DFT results

## gas-phase reaction CCl4 → CCl3 + Cl
PBE0-D3(BJ) results
C-Cl bond distance to the departing ligand in the reactant complex: 1.763 angstrom
summed Wiberg-Mayer bond order to the departing ligand: 0.99
k_rel (relaxed force constant) of the bond undergoing dissociation: 270 N/m
q_Bader(leaving ligand) in the reactant: -0.13 e
electronic dissociation energy to unrelaxed fragments: 312 kJ/mol

## gas-phase reaction CCl → C + Cl
PBE0-D3(BJ) results
C-Cl bond distance to the departing ligand in the reactant complex: 1.644 angstrom
summed Wiberg-Mayer bond order to the departing ligand: 1.67
k_rel (relaxed force constant) of the bond undergoing dissociation: 416 N/m
q_Bader(leaving ligand) in the reactant: -0.16 e
electronic dissociation energy to unrelaxed fragments: 425 kJ/mol